First-principles data

According to HISS, missing O atom with S added, near the boundary of amorphous HfO₂ on amorphous In₂O₃ (0.0 Å into the a-HfO₂ from interface 1) (remark: one site in one model; a lower state of another sort isn't counted; a lower structure may be missing; the defect moves or rebonds away from this site; includes a wider rearrangement of the stack; an unsure charge correction; its depth differs with its charge; not checked against measurements) has a binding energy (positive if bound) relative to a free S atom (Fermi level at the VBM of amorphous In2O3) of 11.50 eV and a binding energy (positive if bound) relative to a free S atom (Fermi level at mid-gap of amorphous In2O3) of 5.58 eV.
According to HISS, the oxygen vacancy with added sulfur near the interface between Si₄O₅N₂ and (001) silicon (0.3 Å into the a-Si₄O₅N₂ from interface 1) (remark: one site in one model; not checked against measurements) has a binding energy (positive if bound) relative to a free S atom (charge 0 before and after) of 3.95 eV, a binding energy (positive if bound) relative to a free S atom (Fermi level at the VBM of Si) of 3.95 eV, a binding energy (positive if bound) relative to a free S atom (Fermi level at mid-gap of Si) of 3.95 eV and a binding energy (positive if bound) relative to a free S atom (Fermi level at the CBM of Si) of 3.95 eV.
At the r²SCAN level, a carbon dangling bond (three silicon neighbors) with added sulfur near the interface between SiO₂ and the polar faces of 4H-SiC (d = 0.9 Å into 4H-SiC, interface 2: SiO₂/C-face 4H-SiC(000-1)) (remark: one site in one model; the site was built around H, so may be tight; a lower structure may be missing; not checked against measurements) shows a binding energy (positive if bound) relative to a free S atom (charge -1 before and after) of 2.25 eV and a binding energy (positive if bound) relative to a free S atom (Fermi level at the CBM of 4H-SiC) of 2.25 eV.
At the HISS level, an O vacancy with added S near the interface of HfO2 on Si(001) (0.3 Å into the amorphous HfO2 from interface 1, the upper (001) face of Si against HfO2) (remark: one site in one model; a lower structure may be missing; includes a wider rearrangement of the stack; not checked against measurements) shows a binding energy (positive if bound) relative to a free S atom (charge +2 before and after) of 6.36 eV.
According to HSE06, V_O + S near the interface of m-HfO₂(001) on amorphous SiO₂ (within monoclinic HfO₂, 0.2 Å away from interface no. 1) (remark: one site in one model; not checked against measurements) has a binding energy (positive if bound) relative to a free S atom (charge 0 before and after) of 4.92 eV and a binding energy (positive if bound) relative to a free S atom (Fermi level at the CBM of monoclinic HfO2) of 4.45 eV.
According to HSE06, a Si dangling bond (backed by two O and one Si) with added S near the interface of SiO2 on Si(001) (model 2) (0.9 Å into the a-SiO₂ from interface 1) (remark: one site in one model; a nearby site is lower; a lower state of another sort isn't counted; the site was built around H, so may be tight; a lower structure may be missing; the passivant also bonds to other atoms; includes a wider rearrangement of the stack; not checked against measurements) has a binding energy (positive if bound) relative to a free S atom (charge -1 before and after) of 4.78 eV.
According to r²SCAN, missing O atom with S added, near the boundary of amorphous ZrO₂ on amorphous Al₂O₃ (0.1 Å into the a-Al₂O₃ from interface 1) (remark: one site in one model; not checked against measurements) has a binding energy (positive if bound) relative to a free S atom (charge +1 before and after) of 3.69 eV, a binding energy (positive if bound) relative to a free S atom (charge 0 before and after) of 5.30 eV and a binding energy (positive if bound) relative to a free S atom (Fermi level at the CBM of amorphous ZrO2) of 5.30 eV.
According to r²SCAN, (V_O + S) near the interface of amorphous SiO₂ with overlying orthorhombic Hf₀.₅Zr₀.₅O₂(100) (in o-Hf₀.₅Zr₀.₅O₂, 0.3 Å away from interface 1) (remark: one site in one model; not checked against measurements) has a binding energy (positive if bound) relative to a free S atom (Fermi level at the CBM of orthorhombic Hf0.5Zr0.5O2) of 3.43 eV.